## Au_3 cluster adsorbed on Rh(111), unreacted with the surface
r2SCAN+rVV10 results
remark: this method missed its lab check; the slab's magnetism may be an artefact
energy of the heaped or upright form less the flat-lying form: 1.04 eV

## 5-atom W cluster on TiN(111), with a full layer of O in the places of the next N, and H on one O in three, unreacted with the surface
r2SCAN+rVV10 results
remark: this method missed its lab check; rests on an intact structure that is metastable against reacting with the surface; an idealized termination; the flat form isn't level
energy of the heaped or upright form less the flat-lying form: -1.46 eV